Computed values

Calculations on In-site-doped In₂O₃ (Ia-3) with [Sc]/([Sc] + [In]) = 1.56% (4.8×10²⁰ cm⁻³) (periodic array of neutral dopants, site beside 6 O, at the undoped r2SCAN lattice, a competing form, moved to the site beside 6 O, site symmetry -3) with r²SCAN (remark: not checked against measurements) yield an energy relative to the preferred form with site symmetry 2 of 0.05 eV, a mean nearest-neighbor distance of Sc of 2.142 Å and a displacement of Sc from the lattice site of 0.00 Å.